| compound | space group | case | theory | remark | result |
|---|---|---|---|---|---|
| monoclinic hafnium dioxide | - | C atom occupying an O lattice site paired with a Mg atom occupying a Hf lattice site (CO–MgHf), charge -1, spin 1/2, on the O site with 3 Hf at a mean 2.08 Å, about C1 symmetry, nucleus: O with 1 C at 1.39 Å, 1 Mg at 2.12 Å and 2 Hf at 2.22 to 2.72 Å, 1.39 Å from the atom with the most spin | PBEsol on HSE06 geometries | this charge is never the stable one | isotropic part of the ¹⁷O hyperfine tensor -6.89 MHz; ¹⁷O dipolar hyperfine coupling T (A∥ = a_iso + 2T) -18.9 MHz; ¹⁷O quadrupole coupling constant -7.67 MHz; spin density integrated over the atom's Voronoi cell 0.120 electrons |
| α-aluminium oxide | - | Be atom occupying an Al lattice site (BeAl), charge +1, spin 1, about C1 symmetry, nucleus: O with 4 Al at 1.88 to 2.02 Å, 2.45 Å from the atom with the most spin | r2SCAN on HSE06 geometries | in a test radical the isotropic part was over 25% off the all-electron value | isotropic part of the ¹⁷O hyperfine tensor -14.7 MHz; ¹⁷O dipolar hyperfine coupling T (A∥ = a_iso + 2T) -14.2 MHz |
| HfZrO4 | Pc | W on Hf's site next to interstitial H, polar orthorhombic phase, Hf and Zr in alternate (001) planes, charge -2, spin 1/2, about C1 symmetry, nucleus: O with 2 Zr at 2.03 to 2.15 Å and 1 Hf at 2.12 Å, 3.25 Å from the atom with the most spin | PBEsol on HSE06 geometries | - | isotropic part of the ¹⁷O hyperfine tensor -6.55 MHz; ¹⁷O dipolar hyperfine coupling T (A∥ = a_iso + 2T) -1.51 MHz; ¹⁷O quadrupole coupling constant 1.57 MHz; spin density integrated over the atom's Voronoi cell 0.016 electrons |
| monoclinic zirconium oxide | P21/c, #14 | Co atom occupying a Zr lattice site (CoZr), charge 0, spin 5/2, about C1 symmetry, nucleus: O with 2 Zr at 2.02 to 2.03 Å and 1 Co at 2.06 Å, 2.06 Å from the atom with the most spin | PBEsol on HSE06 geometries | - | isotropic part of the ¹⁷O hyperfine tensor -9.92 MHz; ¹⁷O dipolar hyperfine coupling T (A∥ = a_iso + 2T) -5.11 MHz; ¹⁷O quadrupole coupling constant -2.35 MHz; spin density integrated over the atom's Voronoi cell 0.159 electrons |
| wurtzite zinc monoxide | P63mc, #186 | Ag atom occupying a Zn lattice site paired with a Zn vacancy (AgZn–VZn), charge -2, spin 1/2, about Cs symmetry, nucleus: O with 3 Zn at 1.93 to 1.94 Å and 1 Ag at 2.39 Å, 2.39 Å from the atom with the most spin, mean of 2 alike | r2SCAN on HSE06 geometries | in a test radical the isotropic part was over 25% off the all-electron value | isotropic part of the ¹⁷O hyperfine tensor -31.8 MHz; ¹⁷O dipolar hyperfine coupling T (A∥ = a_iso + 2T) -12.6 MHz |
| A-type lanthanum(III) oxide | - | Hf atom occupying a La lattice site paired with a La vacancy (HfLa–VLa), charge -3, spin 1/2, about C1 symmetry, nucleus: O with 4 La at 2.32 to 2.45 Å, 4.65 Å from the atom with the most spin | DD-PBE0 on HSE06 geometries | not fully relaxed; probably depends on the cell's size | isotropic part of the ¹⁷O hyperfine tensor -2.15 MHz; ¹⁷O dipolar hyperfine coupling T (A∥ = a_iso + 2T) -4.07 MHz; ¹⁷O quadrupole coupling constant 1.02 MHz; spin density integrated over the atom's Voronoi cell 0.078 electrons |
| ZrSiO4 | I41/amd | La on Zr's site next to interstitial H, charge -1, spin 1/2, about C1 symmetry, nucleus: O with 1 Si at 1.61 Å and 2 Zr at 2.18 to 2.21 Å, 2.21 Å from the atom with the most spin | HSE06 | this charge is never the stable one | isotropic part of the ¹⁷O hyperfine tensor 5.69 MHz; ¹⁷O dipolar hyperfine coupling T (A∥ = a_iso + 2T) -2.32 MHz; ¹⁷O quadrupole coupling constant -2.73 MHz; electric field gradient asymmetry parameter 0.88; spin density integrated over the atom's Voronoi cell 0.048 electrons; s-orbital spin population in the atom's PAW sphere -0.001 electrons |
| beta-gallia | - | Al atom occupying a Ga lattice site paired with a Fe atom occupying a Ga lattice site (AlGa–FeGa), charge +1, spin 2, on the Ga site with 6 O at a mean 2.00 Å and the Ga site with 6 O at a mean 2.00 Å, about C1 symmetry, nucleus: O with 1 Fe at 1.86 Å and 2 Ga at 1.88 to 1.89 Å, 1.86 Å from the atom with the most spin | PBEsol on HSE06 geometries | the ground state is unsure | isotropic part of the ¹⁷O hyperfine tensor -5.12 MHz; ¹⁷O dipolar hyperfine coupling T (A∥ = a_iso + 2T) -3.91 MHz; ¹⁷O quadrupole coupling constant 5.79 MHz; spin density integrated over the atom's Voronoi cell 0.107 electrons |